Calculated properties

The reaction In-O-H* + InMe3 → In-O-InMe2* + CH4 (next cycle's ligand exchange; following O-H* + InMe3 → O-InMe2* + CH4 and then O-InMe2* + H2O → O-InMe(OH)* + CH4 and then O-InMe(OH)* + H2O → O-In(OH)2* + CH4; the grafted In is bonded to one O and one OH of the surface) on α-cristobalite SiO2(101) with 4.9 single silanols per nm² (1.63 nm² cell) was studied in r2SCAN+rVV10 (remark: other bonds change too; the reference surface relaxed to a lower form; the starting fragment isn't quite the equation's), where its final length of the In-O bond formed in the reaction equals 2.29 Å.